Simulation summary

We ran PET-OMAD-S (machine-learned potential) on HfV2In4 (I4/mmm) (remark: without LO-TO splitting) and found that its highest optical phonon frequency at Γ is 258 cm-1.